According to HSE06 on r2SCAN geometries, an O atom (bonded to 2 In, 1 Ga and 1 Zn at 1.87 to 2.52 Å) in melt-quenched amorphous InGaZnO4 (quench rate 3 K/ps) (defect-free, quenched sample 4) (remark: such values missed their lab check; a learned potential made the glass) has a quadrupole coupling C_Q of ¹⁷O of -2.67 MHz.